DFT results

We ran r2SCAN meta-GGA on orthorhombic SrAu2Al5 (Immm, #71) and found that its average Bader volume of Sr is 18.8 Å3, its average Bader volume of Au is 37.0 Å3 and its average Bader volume of Al is 12.7 Å3.

We ran r2SCAN meta-GGA on tetragonal MnPt9Sn2 (P4/mmm, #123) and found that its average Bader volume of Mn is 9.7 Å3, its average Bader volume of Pt is 17.1 Å3 and its average Bader volume of Sn is 13.4 Å3.

We ran r2SCAN meta-GGA on tetragonal Ba3In2 (P4_32_12, #96) and found that its average Bader volume of Ba is 35.2 Å3 and its average Bader volume of In is 52.7 Å3.

We ran r2SCAN+U+rVV10 on hexagonal potassium nonachlorodimolybdate(III) (P6_3/m, #176) and found that its average Bader volume of K is 22.2 Å3, its average Bader volume of Mo is 13.7 Å3 and its average Bader volume of Cl is 30.7 Å3.